r2SCAN predicts that Bi3IrO7 [P-1, No. 2] has a largest local spin moment inside an integration sphere of 0.60 μ_B.
r2SCAN predicts that PZO [Pba2, No. 32] has an effective mass of electrons along the crystallographic b axis of 0.36 m_e, an electron effective mass along the a axis of 0.37 m_e and an electron effective mass me* along the c direction of 0.43 m_e.